Computed values

| compound | symmetry | functional | lattice parameter a [Å] | c-axis lattice parameter [Å] | density [g/cc] | mean nearest-neighbour distance [Å] | shortest O nearest-neighbour distance [Å] | distance from oxygen to the furthest atom in its first coordination sphere [Å] |
|---|---|---|---|---|---|---|---|---|
| tetragonal Pb₃Ti₂O₅F₄ | I4/mmm, no. 139 | DFT (r2SCAN) | 3.908 | 23.57 | 8.058 | 2.166 | 1.932 | 1.955 |